DFT results

According to HSE06, ZnGeP2 in Pmn21 has a density of 4.100 g/cm³ and a mean distance to the nearest neighbour of 2.298 Å. Experimentally, ZnGeP2 (chalcopyrite, I-42d) has a density of 4.175 g/cm³.
According to PBEsol, orthorhombic K₃BrI₂ in #44 has a lowest optical phonon at the zone centre (negative if imaginary) of 17.59 cm⁻¹, a mean electronic relative permittivity of 2.210 and a long-wavelength refractive index (mean over directions) of 1.487.
According to B3PW91, CuScSeTe in R3m (-1.5% uniaxial strain along [11-20]) has a calculated band gap of 1.03 eV.
According to DD-r2SCANH, ramsdellite TiO₂ in #62 (+1.5% uniaxial strain parallel to [010]) has a calculated band gap of 4.44 eV. In experiments on unstrained TiO2 (phase not stated), the band gap is 3.12 eV (300 K).